Calculated properties

r²SCAN+rVV10 gives C28H40NiO2P2 (P-1) a distance between the nearest hydrogen and carbon atoms of 1.08 angstrom, a distance between the nearest carbon and oxygen atoms of 1.31 angstrom, a nearest-neighbour spacing d(C–C) of 1.37 angstrom, a distance between the nearest carbon and phosphorus atoms of 1.76 angstrom and a distance between the nearest nickel and oxygen atoms of 1.85 angstrom.

r2SCAN gives Pr2Fe2Si2C (C2/m) (remark: metallic, and in good metals electrons carry most of the heat) a B/G of 1.47, a longitudinal sound velocity vL of 5.19 km s⁻¹, a transverse wave speed cT of 3.10 km s⁻¹, a mean sound velocity vm of 3.43 km s⁻¹, a Debye temperature of 393 K and a minimum lattice thermal conductivity κ_min of 0.94 W m-1 K-1.

r²SCAN+U predicts that Cs3Mo4O4(PO4)3 (P1) has a ⟨q_Bader⟩(Cs) of 0.92 e, a ⟨q_Bader⟩(Mo) of 2.17 e, a ⟨q_Bader⟩(P) of 3.86 e and a ⟨q_Bader⟩(O) of -1.44 e.

r2SCAN predicts that Sc2RhGa3 (Fmmm) has a DOS at EF of 0.45 per eV per atom.